First-principles data

compound, symmetry, functional, calculated energy band gap [eV]
AgCuF₆, R-3, HSE, 2.5
KInMo₂O₈, Pnma, HSE, 5.3
BaMg₂Zn₂Sn₂, R-3m, r²SCAN, 0.0
Rb₆HgO₂, P-31m, HSE, 0.0
Sc₂Mn₃, Cmce, r²SCAN, 0.0
CoInTaSe₃, P2₁/m, HSE, 0.2
Tl₂Sn₂Si₂O₇, P-3m1, HSE, 3.0
Sr₂Sn(OH)₈, P2₁/c, HSE, 5.8